| Crystal | Space group | System | Theory | Remark | CBM effective mass [mₑ] |
|---|---|---|---|---|---|
| Ba4Sn3PbS8 | P1 | - | r2SCAN | doubtful | 0.62 |
| vacancy-ordered double perovskite Rb2PtI6 | - | - | PBE | - | 0.40 |
| In2GaAl3P6 | P31m | - | TPSS | - | 0.33 |
| WMo3S8 | Cm | atomically thin sheet, 1 layer | PBE | - | 0.40 |